formula  space group  functional  remark  effective mass of electrons [m_0]
Cs3KAu2P2 (cesium potassium gold phosphide)  Pm, no. 6  r2SCAN+D4  -  0.43
CdHgZnSe3  Cm  r2SCAN+D3(BJ)  -  0.06
K2ZrTeO6  Fm-3m, no. 225  MGGAC  -  0.42
In2Ge2S7  C2/m, no. 12  r2SCAN  doubtful: it relaxed to a cell whose proportions differ from the given one's by over 8%  0.11
Ca2PdSe (calcium palladium selenide)  R-3m, no. 166  WC  -  0.11
Ca2TiSnO6 (calcium titanium tin oxide)  Fm-3m, no. 225  mBEEF  doubtful  2.56
TiSi4C5  I-4  r2SCAN  -  0.92
CsK2Al3Bi3H3  R3, no. 146  PBEsol  -  0.06
MgCdO2 (magnesium cadmium oxide)  R3m, no. 160  PBEsol  -  0.19
CaWSeO3  P1, no. 1  TASK  -  2.83
NaIrS2 (sodium iridium sulfide)  R-3m, no. 166  r2SCAN+D3(BJ)-ATM  -  0.39
CaWS4  I41/a  r2SCAN  -  0.87
MgLa2HfO6  R3  rMGGAC  -  2.03
Na2LiAgAu2C6  C2, no. 5  PBEsol  doubtful  0.33
La3YS6 (lanthanum yttrium sulfide)  P3m1, no. 156  r2SCAN  -  0.84
Ti4PdPt3Ge4 (titanium palladium platinum germanide)  P-43m, no. 215  BEEF-vdW  -  0.56